First-principles data

Ta₀.₉Zr₀.₁O₂.₄₅ gate dielectric on GaN
functional: dielectric-dependent PBE0
remark: a learned potential made the glass
calculated energy gap of the insulator: 5.624 eV

Mg₀.₁Ca₀.₉O gate dielectric on 4H-SiC
functional: dielectric-dependent PBE0
remark: a learned potential made the glass
calculated energy gap of the insulator: 4.812 eV

Si₀.₆Ho₀.₄O₁.₈ gate dielectric on MoTe₂ monolayer
functional: dielectric-dependent PBE0
remark: a learned potential made the glass; this method failed its lab check; 4f levels left out
calculated energy gap of the insulator: 7.714 eV

amorphous Y0.7Ta0.3O1.8 on GaN
functional: dielectric-dependent PBE0
remark: a learned potential made the glass
calculated energy gap of the insulator: 5.874 eV

La₀.₇Ca₀.₃O₁.₃₅ gate dielectric on 4H-SiC
functional: dielectric-dependent PBE0
remark: a learned potential made the glass
calculated energy gap of the insulator: 4.938 eV

Ga₀.₇Hf₀.₃O₁.₂N₀.₃ gate dielectric on GaN
functional: dielectric-dependent PBE0
remark: a learned potential made the glass
calculated energy gap of the insulator: 4.311 eV

HfN₀.₅₂O₁.₂₂ gate dielectric on GaN
functional: dielectric-dependent PBE0
remark: a learned potential made the glass
calculated energy gap of the insulator: 4.311 eV

Sr₀.₆La₀.₄O₁.₂ gate dielectric on 4H-SiC
functional: dielectric-dependent PBE0
remark: a learned potential made the glass
calculated energy gap of the insulator: 4.453 eV

P₀.₉Er₀.₁O₂.₄ gate dielectric on Si
functional: dielectric-dependent PBE0
remark: a learned potential made the glass; this method failed its lab check; 4f levels left out
calculated energy gap of the insulator: 9.125 eV

In₀.₅Mg₀.₅O₀.₇₆N₀.₃₃ gate dielectric on GaN
functional: dielectric-dependent PBE0
remark: a learned potential made the glass
calculated energy gap of the insulator: 2.050 eV

Mg₀.₈Al₀.₂O₁.₁ gate dielectric on SiGe₃
functional: dielectric-dependent PBE0
remark: a learned potential made the glass; this method failed its lab check
calculated energy gap of the insulator: 6.068 eV

B₀.₈Mg₀.₂O₁.₄ gate dielectric on GaN
functional: dielectric-dependent PBE0
remark: a learned potential made the glass
calculated energy gap of the insulator: 8.942 eV

Ti₀.₈La₀.₂O₁.₃₈N₀.₃₅ gate dielectric on 4H-SiC
functional: dielectric-dependent PBE0
remark: a learned potential made the glass
calculated energy gap of the insulator: 3.558 eV

amorphous Ti0.6Nb0.4O2.2 on 4H-SiC
functional: dielectric-dependent PBE0
remark: a learned potential made the glass
calculated energy gap of the insulator: 5.000 eV

Sc₀.₉Al₀.₁O₁.₅ gate dielectric on 4H-SiC
functional: dielectric-dependent PBE0
remark: a learned potential made the glass
calculated energy gap of the insulator: 5.960 eV

Zr₀.₂Sn₀.₈O₂ gate dielectric on MoSe₂ monolayer
functional: dielectric-dependent PBE0
remark: a learned potential made the glass; this method failed its lab check
calculated energy gap of the insulator: 3.490 eV

Mg₀.₆Y₀.₄O₁.₂ gate dielectric on 4H-SiC
functional: dielectric-dependent PBE0
remark: a learned potential made the glass
calculated energy gap of the insulator: 5.739 eV

Sc₀.₉Zn₀.₁O₁.₄₅ gate dielectric on GaN
functional: dielectric-dependent PBE0
remark: a learned potential made the glass
calculated energy gap of the insulator: 5.768 eV

amorphous Ti0.6Be0.4O1.37N0.15 on GaN
functional: dielectric-dependent PBE0
remark: a learned potential made the glass
calculated energy gap of the insulator: 4.344 eV

Ge₀.₉Tb₀.₁O₁.₉₅ gate dielectric on GaN
functional: dielectric-dependent PBE0
remark: a learned potential made the glass; 4f levels left out
calculated energy gap of the insulator: 6.472 eV

La₀.₉Tm₀.₁O₁.₅ gate dielectric on 4H-SiC
functional: dielectric-dependent PBE0
remark: a learned potential made the glass; 4f levels left out
calculated energy gap of the insulator: 5.082 eV

Y₂O₃ gate dielectric on GaSb
functional: dielectric-dependent PBE0
remark: a learned potential made the glass; this method failed its lab check
calculated energy gap of the insulator: 5.463 eV

amorphous Al2Ba2O5 on Ge
functional: dielectric-dependent PBE0
remark: a learned potential made the glass; this method failed its lab check
calculated energy gap of the insulator: 5.554 eV

Ta₀.₉Hf₀.₁O₂.₄₅ gate dielectric on MoS₂ monolayer
functional: dielectric-dependent PBE0
remark: a learned potential made the glass; this method failed its lab check
calculated energy gap of the insulator: 5.626 eV

La₀.₅Si₀.₅O₁.₅N₀.₁₇ gate dielectric on Si
functional: dielectric-dependent PBE0
remark: a learned potential made the glass; this method failed its lab check
calculated energy gap of the insulator: 5.718 eV

Ti₀.₇Sc₀.₃O₁.₈₅ gate dielectric on In₂AsP
functional: dielectric-dependent PBE0
remark: a learned potential made the glass; this method failed its lab check
calculated energy gap of the insulator: 4.880 eV

Hf₀.₇Ga₀.₃O₁.₈₅ gate dielectric on Si₃Ge
functional: dielectric-dependent PBE0
remark: a learned potential made the glass; this method failed its lab check
calculated energy gap of the insulator: 5.968 eV

Al₀.₈Si₀.₂O₁.₆ gate dielectric on 4H-SiC
functional: dielectric-dependent PBE0
remark: a learned potential made the glass
calculated energy gap of the insulator: 7.533 eV

Mg₀.₆Zr₀.₄O₁.₄ gate dielectric on GaN
functional: dielectric-dependent PBE0
remark: a learned potential made the glass
calculated energy gap of the insulator: 6.016 eV

amorphous Al0.7P0.3O1.8 on GaN
functional: dielectric-dependent PBE0
remark: a learned potential made the glass
calculated energy gap of the insulator: 8.593 eV

Ga₂O₃ gate dielectric on SiGe₃
functional: dielectric-dependent PBE0
remark: a learned potential made the glass; this method failed its lab check
calculated energy gap of the insulator: 4.686 eV

Sc₂O₃ gate dielectric on SiGe
functional: dielectric-dependent PBE0
remark: a learned potential made the glass; this method failed its lab check
calculated energy gap of the insulator: 5.777 eV